Simulation summary

With DFT-r2SCAN, we obtain for Al3O2 (space group P-3m1) a mass density of 3.29 g/cm³, a formation energy with respect to competing phases of 165 meV per atom, an energy of cohesion of 5.33 eV per atom and a density of states at the Fermi level of 0.09 per eV per atom. Calculations on BaPbBeO4 (space group Pnma) with DFT-r2SCAN yield a V/N of 14.7 A^3/atom. With DFT-PBE, we obtain for MgTaRu$_2$ (space group #225) a V/N of 15.3 A^3/atom. Calculations on Li$_3$AlS$_3$ (space group #5) with r2SCAN+rVV10 yield a mass density of 1.92 g/cm³ and an energy of cohesion of 4.00 eV per atom.